Task: estimate the r2SCAN+rVV10 result for a hafnium-on-barium substitution (6-fold site) in Ba5Co5O14 (space group #164) (1 in 5).
Answer: substitution energy -2.35 eV

Task: estimate the rSCAN result for GaB3N4 (space group #215) (remark: doubtful: it includes the strain energy of another functional's geometry).
Answer: formation energy -0.76 eV per atom

Task: estimate the MACE-MPA-0 (machine-learned potential) result for a neutral Ir vacancy in MoIrSi (space group Pnma) (24-atom cell, from the pure elements).
Answer: formation energy 2.11 eV

Q: What does SOGGA11 give for a mercury-on-indium substitution in Nb3In (space group #123) (1 in 8)?
A: The density of states within about 0.4 eV of the Fermi level is 0.648 states/eV per atom.

Q: What does MACE-MPA-0 (machine-learned potential) give for the (11-20) face of ordered Mg0.5Cd0.25Zn0.25O (space group #156) (8.3 Å film)?
A: The surface energy is 0.96 J/m².

Task: estimate the DFT-PBEsol result for BaRh2Zn2 (space group #139).
Answer: lattice constant a 4.480 Å and lattice constant c 9.704 Å

Task: estimate the HSE06+D3(BJ) result for a tellurium-on-selenium substitution (site 3 of 3) in TiSe3 (titanium triselenide) (space group #11) (1 in 24).
Answer: computed widest gap near the Fermi level 0.223 eV and computed gap between filled and empty levels 0.223 eV

Task: estimate the DFT (LDA) result for a lead-on-tungsten substitution in tungstenite (tungsten disulphide) (space group #194) (1 in 8) (remark: doubtful: the moment doesn't fit the electron count, so bands are partly filled on this k-mesh).
Answer: net spin moment of the cell 0.551 μB and largest spin moment on one atom 0.113 μB

Q: What does PBEsol+U give for the (100) face of MgZn2S3 (space group #36) (17.4 Å film) (remark: doubtful: it includes the strain energy of another functional's geometry)?
A: The surface energy is 0.47 J/m².

Q: What does DFT-PBEsol give for a (110) film of Ta5Nb4Pt (about 9 Å thick ({110} on the underlying cubic axes), with Zr for the outermost Nb)?
A: The density of states within about 0.2 eV of the Fermi level is 1.275 states/eV per atom.

Task: estimate the DFT-PBEsol result for the (101) face of CeCuOTe (space group #129) (11.1 Å film).
Answer: surface energy 0.64 J/m²

Task: estimate the TASK result for an arsenic-on-aluminum substitution in CsCl-type cobalt monoaluminide (6.25% As).
Answer: density of states within about 0.4 eV of the Fermi level 0.385 states/eV per atom, spin polarisation near the Fermi level 48.25 %, net spin moment of the cell 4.648 μB and largest spin moment on one atom 0.413 μB